DFT results

Ca2Pb [Pnma] was studied in r2SCAN+rVV10, where its density equals 4.97 g/cm³ and its cohesive energy equals 3.22 eV/atom.
Nowotny–Juza LiZnP was studied in r2SCAN+rVV10, where its density equals 3.73 g/cm³, its energy above competing phases equals -132 meV/atom and its cohesive energy equals 2.93 eV/atom.